[r2SCAN] Cu2MgAlS4 (I-42m, no. 121): electric field gradient Vzz at Cu = 2.74 ×10²¹ V/m², asymmetry parameter of the electric field gradient at Cu = 0.00, Cu quadrupolar coupling constant CQ (absolute value) = 14.6 MHz, highest Cu NQR frequency = 7.28 MHz, electric field gradient Vzz at Mg = 0.40 ×10²¹ V/m², asymmetry parameter of the electric field gradient at Mg = 0.00
[r2SCAN+rVV10] CsAuPSeS2 (C2/m, no. 12): V/N = 27.8 Å^3/atom
[r2SCAN] MgGe2 (R-3m, no. 166): Ge quadrupolar coupling constant CQ (absolute value) = 16.6 MHz, highest Ge NQR frequency = 2.77 MHz
[r2SCAN] CaLa6In5 (Immm): NN La–In separation = 3.33 Å, NN Ca–La separation = 3.56 Å